## PtZnNa2O4 (P2/c)
hybrid DFT (HSE06) results
computed minimum direct band gap: 3.75 eV
computed Eg (with SOC): 3.72 eV
mass density: 7.01 g/cm3
E_compound − E_competing phases: -1 meV atom⁻¹

## SrGeSe2 (Pmc21)
hybrid DFT (HSE06) results
computed minimum direct band gap: 1.22 eV
computed Eg (with SOC): 1.10 eV
mass density: 5.04 g/cm3
E_compound − E_competing phases: 53 meV atom⁻¹